Computed values

Calculations on tetragonal CoPd5Si3 in I-4m2 with PET-OMat-S (machine-learned potential) yield a bulk modulus K of 157 GPa.
Calculations on orthorhombic RbCN in Pmmn with PBEsol yield a bulk modulus K of 15 GPa.
With PBEsol, we obtain for tetragonal K2HfTaO6 in P4/mmm a bulk modulus K of 172 GPa.
Calculations on orthorhombic Fe4Ni3Mn in Pmmm with PBEsol (remark: doubtful) yield a bulk modulus K of 200 GPa.
With r2SCAN, we obtain for tetragonal Y2Mn3CoSi4 in P-4m2 (remark: doubtful) a bulk modulus K of 119 GPa.
Calculations on trigonal Ti3VC2P2 in P-3m1 with PBEsol yield a bulk modulus K of 210 GPa.
With MACE-MPA-0 (machine-learned potential), we obtain for tetragonal YHfGe in P4/nmm a bulk modulus K of 81 GPa.
Calculations on Ca2NbIrO6 in Fm-3m with r2SCAN yield a bulk modulus K of 201 GPa.
With MACE-MPA-0 (machine-learned potential), we obtain for trigonal LaHfNbO6 in P312 a bulk modulus K of 130 GPa.
With SevenNet-l3i5 (machine-learned potential), we obtain for orthorhombic LaAuO3 in Ama2 a bulk modulus K of 96 GPa.
Calculations on TiNb2Ge in Cmcm with r2SCAN yield a bulk modulus K of 165 GPa.
With HSE06, we obtain for tetragonal La2TiZnSb2O2 in P-4m2 a bulk modulus K of 73 GPa.
Calculations on Mg6CdAl in P4/mmm with SevenNet-l3i5 (machine-learned potential) yield a bulk modulus K of 42 GPa.
With r2SCAN, we obtain for Li2NbVTe4 in P-6m2 a bulk modulus K of 52 GPa.
Calculations on cubic Sc4Bi3Se in Pm-3m (ordered Immm structure with 50% unlike-atom pairs) with SevenNet-0 (machine-learned potential) yield a bulk modulus K of 65 GPa.
With PET-MAD-S 1.6 (machine-learned potential), we obtain for cubic KBaP in F-43m a bulk modulus K of 26 GPa.
Calculations on cubic FeCo2Zn in Fm-3m with r2SCAN yield a bulk modulus K of 180 GPa.
Calculations on rhombohedral Y3Co7Ru2 in R-3m with MACE-MPA-0 (machine-learned potential) yield a bulk modulus K of 136 GPa.
With r2SCAN, we obtain for cubic Cu7Ag in Fm-3m (using the Pd7Ag cell parameters) a bulk modulus K of 38 GPa.
With SevenNet-0 (machine-learned potential), we obtain for tetragonal Sm2ZnSi in P4/mmm a bulk modulus K of 61 GPa.
Calculations on triclinic BiSb3P4Se4 in P1 (using the BiSb3P4S4 cell parameters) with MACE-MPA-0+D3(BJ) (machine-learned potential) yield a bulk modulus K of 30 GPa.
With PBEsol, we obtain for cubic Ta6GeSb in Pm-3 a bulk modulus K of 203 GPa.
Calculations on tetragonal CoPt5Si3 in I-4m2 with r2SCAN yield a bulk modulus K of 229 GPa.
Calculations on cubic CoIn2 in Fm-3m (using the PdIn2 cell parameters) with PBEsol yield a bulk modulus K of 51 GPa.